r2SCAN+rVV10 run on triclinic C12H12Ho2N2O16 (P-1, No. 2) (remark: 4f levels left out) finished: computed minimum direct band gap = 3.66 eV
r²SCAN run on hexagonal La3AgGeS7 (P63, No. 173) finished: effective mass of electrons in the (001) plane = 1.9 m₀, me*[001] = 0.73 m₀